HfO2 in Pca21, Sr on Hf's site next to Ta on Hf's site, charge 0, spin 1/2, about C1 symmetry, nucleus: Hf with 7 O at 2.02 to 2.25 Å, 2.08 Å from the atom with the most spin by DD-PBE0 on HSE06 geometries (remark: this charge is never the stable one; the electron may be partly the host's own; the isotropic part lacks core polarization) -> A_iso(¹⁷⁷Hf) -24.5 MHz, dipolar ¹⁷⁷Hf hyperfine coupling constant T (A∥ = a_iso + 2T) -0.82 MHz
HfZrO4 in Pc, W on Hf's site next to interstitial H, polar orthorhombic phase, Hf and Zr in alternate (001) planes, charge +1, spin 1, about C1 symmetry, nucleus: Hf with 7 O at 2.04 to 2.24 Å, 3.42 Å from the atom with the most spin by PBEsol on HSE06 geometries (remark: hardly checked against measurements for such a metal; the isotropic part lacks core polarization) -> A_iso(¹⁷⁷Hf) 11.1 MHz, dipolar ¹⁷⁷Hf hyperfine coupling constant T (A∥ = a_iso + 2T) 0.47 MHz